Q: What does r2SCAN+D3(BJ)-ATM give for a neutral Ga-on-Ge antisite (5-fold site) in Ba2AgGa4Ge3 (P-4m2) (30-atom cell, from the pure elements)?
A: The formation energy is -0.24 eV.